Simulation summary

Crystal; Symmetry; System; Functional; Highest kinetic energy reached by any atom except the primary knock-on atom after a recoil of 11.9 eV [eV]; Highest kinetic energy reached by any atom except the primary knock-on atom after a recoil of 17.2 eV [eV]; Highest kinetic energy reached by any atom except the primary knock-on atom after a recoil of 20.6 eV [eV]; Highest kinetic energy reached by any atom except the primary knock-on atom after a recoil of 24.8 eV [eV]; Highest kinetic energy reached by any atom except the primary knock-on atom after a recoil of 27.1 eV [eV]; Highest kinetic energy reached by any atom except the primary knock-on atom after a recoil of 29.7 eV [eV]
BN; #216; primary N recoil, 4-fold coordinated by B, 184 atoms in the cell, 0 K, knock-on direction ≈3° from [100] and 52° from an outward bond vector, N atom 3.6 Å ahead and 0.2 Å off that line; r2SCAN molecular dynamics; 0.9; 1.1; 2.9; 2.0; 1.7; 1.7